{"compound": "wurtzite GaN with Zr on 18.8% of the cation sites and compensating vacancies on 6.25% of the cation sites", "system": "stress-free, one quasi-random Ga36Zr9N48 cell, single domain", "method": "r2SCAN+rVV10", "remark": "not checked against measurements", "piezoelectric coefficient e33 [C m⁻²]": 0.64, "piezoelectric coefficient e31 [C m⁻²]": -0.21, "piezoelectric coefficient e15 [C m⁻²]": -0.38, "effective piezoelectric stress coefficient e31,f of a clamped film [C m⁻²]": -0.43}
{"compound": "the reaction CCHO* + O* → CCO* + OH* on Ru(10-11)", "method": "rev-vdW-DF2", "remark": "this method missed its lab check", "barrier height from the separately adsorbed reactants [eV]": 1.64}
{"compound": "gaseous Al(NEtMe)2", "system": "name: bis(ethylmethylamido)aluminium", "method": "ωB97X-D3(BJ)", "Hirshfeld partial charge on aluminum [e]": 0.38, "Hirshfeld charge on each ethylmethylamido ligand [e]": -0.19, "unpaired spin population on aluminum from Hirshfeld analysis": 0.81, "Hirshfeld spin population on each ethylmethylamido ligand": 0.1}
{"compound": "gas-phase reaction cyclo[C(CH3)CH2CH2CHCHCH] → cyclo[C(CH3)CH2CHCHCHCH] + H", "method": "optB88-vdW//PBE0-D3(BJ)", "reaction enthalpy Δ_rH at T = 298 K [kJ/mol]": 298.1}